Calculated properties

[r²SCAN] Ba2NbMoN5 (Cmc2_1): energy above hull (E_hull) = 40 meV atom⁻¹, energy of cohesion = 5.44 eV atom⁻¹, crystallographic density D_x = 5.87 g/cm^3